Simulation summary

GLLB-SC predicts that HgZn2S3 (P63mc) has a calculated band gap of 1.70 eV. GGA-PBEsol predicts that ordered ZrGa₀.₅Al₁.₅ (R-3m, No. 166) has a calculated band gap of 0.00 eV. GGA-PBEsol gives Ti2Co3 (I4/mmm) (on the lattice of Fe2Co3) a calculated band gap of 0.00 eV. HSE predicts that W2SO5 (P4mm) (+0.5% biaxial strain in the (110) plane) has a calculated band gap of 1.65 eV.